Simulation summary

Compound	Symmetry	Theory	G [GPa]	E-modulus [GPa]
V2MgCaO4	R-3m	r2SCAN+U	101	250